Calculations on rhombohedral ordered SnSe0.5S1.5 (R-3m, #166) with r²SCAN yield a formation energy referenced to the Fd-3m phases of SnS2 and SnSe2 of 2.949 meV/atom.